Computed values

formula, space group, system, theory, remark, result
"a-InGaZnO4 (low density, 4.75 g/cc)", -, "Ga atom (neighbours O at 1.73, 1.79 and 1.81 Å; nearest metal Ga at 2.96 Å; 2.45 Å from the defect) at an O vacancy (charge +2; the missing O was bonded to 1 In and 1 Ga; nearest metals In at 2.4 Å, Ga at 2.5 Å, In at 3.0 Å, Ga at 3.3 Å and Zn at 3.3 Å)", HSE06 on r²SCAN geometries, such values missed their lab check; a learned potential made the glass; includes a lasting rearrangement of the glass, quadrupole coupling C_Q of ⁷¹Ga 62.6 MHz; field-gradient asymmetry η 0.42
gaseous CoF(OH), -, name: fluoro(hydroxo)cobalt, ωB97M-V without VV10//ωB97X-D3(BJ), -, dipole moment 2.23 D
AlMe2Cl adsorbed on bare monoclinic ZrO2(001), -, "coverage 0.93 per nm², reacted: split into AlC2H6 (on O) and Cl (on Zr), 1 Al-Cl bond opened", rev-vdW-DF2//r²SCAN+rVV10, "not checked against measurements; counts from the monomer, though the vapour can be largely dimers; the surface is metastable, as it has a lower form; other products may be lower", reactive adsorption energy from the gas (negative if exothermic) -3.46 eV
rutile SnO2, P42/mnm, Y on Sn's site, r²SCAN with HSE06 band edges + a polaron self-interaction correction, such peaks were too low in GaN; this method missed its lab check on levels, emission peak if radiative (electron capture at charge 0) 0.92 eV
GaAs (F-43m) with Ge on 1.56% of the Ga sites (3.4×10²⁰ cm⁻³), -, "periodic array of neutral dopants, at the undoped r2SCAN lattice, no spin-orbit coupling", TASK on r²SCAN geometries, not checked against measurements, energy of the conduction valley at L relative to the band edge (undoped host) 0.338 eV
the gas-phase ligand exchange Nb(CH3)3Cl2 + Al(CH3)3 → Nb(CH3)4Cl + Al(CH3)2Cl, -, -, r²SCAN-D4//ωB97X-D3(BJ), not checked against measurements, reaction enthalpy at 298 K 19.4 kJ/mol
the gas-phase abstraction Mo(N(CH3)2)4 + H → Mo(CH3NCH2)(N(CH3)2)3 + H2, -, -, transition-state theory with Eckart tunneling on PBE0-D3(BJ)//ωB97X-D3(BJ), "not checked against measurements; in ωB97M-V at 300 °C it's limited by collisions, so only an upper bound; part of the path wasn't followed, so the barrier may be higher; overstated, as the saddle lies below the reactants", "log10 of the rate constant in cm³ molecule⁻¹ s⁻¹ (100 °C, high-pressure limit) -8.7; log10 of the rate constant in cm³ molecule⁻¹ s⁻¹ (200 °C, high-pressure limit) -8.6; log10 of the rate constant in cm³ molecule⁻¹ s⁻¹ (300 °C, high-pressure limit) -8.6; log10 of the rate constant in cm³ molecule⁻¹ s⁻¹ (400 °C, high-pressure limit) -8.5"
"one Ta atom on free-standing monolayer 1T-TiS2 with two S vacancies, one in each face and as close as they can be", -, -, rev-vdW-DF2 on r²SCAN+rVV10 geometries, not checked against measurements; the empty opening is metastable; assumes that the spin changes freely; a lower state that displaces an atom of the sheet isn't counted, barrier to pass through the sheet from its deepest site 1.76 eV
bare NiAl(110) surface, -, "intact adsorbed MoF6, surface concentration Γ = 1.08 nm⁻²", r²SCAN on r²SCAN+rVV10 geometries, "partly dissociated, with a bond stretched by over 18%", work function with the adsorbate 5.88 eV
gas-phase ion-pair formation e⁻ + AlMe(OH) → AlMe⁺ + OH⁻ + e⁻, -, -, PBE0-D3(BJ)//ωB97X-D3(BJ), not checked against measurements, thermochemical threshold energy at 0 K 10.04 eV
"ZrO2:(Gd,Ta) in the polar Pca2₁ phase, on 12.5% and 12.5% of cation sites respectively", -, "0 GPa, Zr24Gd4Ta4O64 quasirandom supercell, single configuration, single domain, 1-axis on the long axis, 3-axis on the polarization vector as defined from cubic fluorite", r²SCAN+rVV10, "not checked against measurements; uncertain, as one strain is very soft", piezoelectric constant d33 -4.1 pm/V; piezoelectric constant d31 -4.5 pm/V; piezoelectric constant d32 -2.7 pm/V; piezoelectric constant d15 -3.9 pm/V; piezoelectric constant d24 9.7 pm/V
zinc-blende GaP, F-43m, "vacancy on P's site, charge +1", HSE06 (partly with r²SCAN force constants) + T-matrix, "not checked against measurements; the defect's scattering is probably a little low; a weak resonance can come from the cell's size; a lower structure may have been missed; this charge state may not be the stable one; rough, as an atom is too loosely held to be harmonic", resonant phonon-scattering frequency 1.2 THz